First-principles data

film of amorphous Zr0.7Sr0.3O1.7 on 4H-SiC | r2SCAN with hybrid band edges (remark: a learned potential made the glass) | hole tunneling barrier 2.159 eV
LaPd5/Si(110) metal-semiconductor junction | r2SCAN with HSE06 band edges (remark: this method failed its lab check) | n-type SBH 0.54 eV | p-type SBH 0.58 eV
crystalline Ta3TiN4 on top of amorphous HfSiO4, interfacial oxygen 4.5 nm⁻² | r²SCAN (remark: a learned potential made the glass) | Φ_m of the separated electrode 5.600 eV
film of amorphous Al0.9Hf0.1O1.55 on monolayer MoTe2 | r2SCAN with hybrid band edges (remark: a learned potential made the glass; this method failed its lab check) | electron tunneling barrier 1.473 eV | hole tunneling barrier 4.26 eV